Computed values

Pt2AuZn3 (P4/mmm); DFT (PBEsol); formation energy per atom: -0.45 eV atom⁻¹
LiSrAs (P-6m2), on the lattice of LiSrP; rSCAN; calculated Eg (direct): 1.372 eV
Ba2CoAgC (P4/mmm), at p = 1.5 GPa; r2SCAN meta-GGA; unit cell dimension a: 5.798 Å; length of lattice vector c: 3.612 Å; crystal density: 6.202 g cm⁻³; average nearest-neighbor distance ⟨dNN⟩: 2.565 Å; smallest first-neighbour distance of cobalt: 1.806 Å; maximum first-shell Co–neighbour separation r_max: 1.806 Å
HfSnTe4 (P-1); r²SCAN+D3(BJ); electronic density of states near the Fermi level (within about 0.4 eV): 0.391 states/eV per atom
Nb5Al3 (Cmmm); HISS; wavenumber of the lowest-lying optical phonon at the Brillouin zone centre (negative if imaginary): 129.1 1/cm
WRu2Zn (Fm-3m); r2SCAN meta-GGA; resistivity ρ at 300 K: 20.6 micro-ohm cm
ordered AgTe0.25S1.75 (P1), (001)-plane biaxial strain: +3.6%, cell clamped out of plane; DFT (PBEsol); wavenumber of the lowest-lying optical phonon at the Brillouin zone centre (negative if imaginary): 21.82 1/cm
Cd2Sn2S3Se (Cm); r2SCAN meta-GGA (remark: without LO-TO splitting); highest Γ-point phonon frequency: 229 1/cm